Na2Cd3SnO6 (Fddd), temperature: 300 / r2SCAN / lattice thermal conductivity along c at 300 K by the Boltzmann equation in r2SCAN 2.20 W/(m K)
GaO (Aea2), temperature: 300 / Boltzmann equation in r2SCAN / mean lattice thermal conductivity at 300 K by the Boltzmann equation in r2SCAN 23.77 W/(m K) / lattice thermal conductivity in r2SCAN at 300 K in the worst direction 20.9 W/(m K) / ratio of the best direction's lattice thermal conductivity to the worst's at 300 K by the Boltzmann equation in r2SCAN 1.24 / mean width of the phonons, as a share of their frequency, at 300 K by the Boltzmann equation in r2SCAN 0.67 % / share of the lattice thermal conductivity that is tunnelling between modes at 300 K by the Boltzmann equation in r2SCAN 0.54 %
Al2SiSe (I-42d) / r2SCAN / lattice thermal conductivity in its best direction at 300 K by the Boltzmann equation in r2SCAN 18.44 W/(m K) / rise in the lattice thermal conductivity in r2SCAN at 300 K with one isotope of each element 4.7 %
RuHfTe (F-43m) / r2SCAN / calculated least direct gap 0.49 eV
Ti2Ga2O7(10-1) slab (C2/m) / r2SCAN / surface energy 0.8 J/m²
TiSn5O12 (P-421m) / G₀W₀@r2SCAN, with spin-orbit coupling where it matters, at 300 K / density-of-states mass of the electrons by G0W0 0.35 mₑ
Na2BiSbS4 (P21/m), (10-1) surface / r2SCAN / surface energy 0.3 J/m²
CoFe3Pa2 (P63/mmc) / r2SCAN / volume 16 Å³ per atom
Cd2BiSbI4 (R3m) / HSE06 / calculated band gap 1.1 eV
Sr2K7Te3 (P-3m1) / r2SCAN+rVV10 / volume 57 Å³ per atom
SiPCl (P3m1) / Meep, on r2SCAN with the gap of HSE06 / wire-grid extinction ratio at 193 nm 29.9 dB / wire-grid transmittance at 193 nm 27 %
In3SiO6 (Cmc21) / r2SCAN / density 6.21 g/cm³ / energy above competing phases 151 meV/atom / cohesive energy 4.89 eV/atom / states at Fermi level 0.12 per eV per atom
PtNiP4(001) slab (P21/c), nonmagnetic calculation / r2SCAN / surface energy 1.4 J/m²
Al4Ir2Re3W (P4mm) / r2SCAN / volume 14 Å³ per atom
CaLaPO4F2 (Cc) / r2SCAN / calculated band gap 5.4 eV
W3O6(P2O7) (P-62m) / r2SCAN+rVV10 / calculated band gap 0.0 eV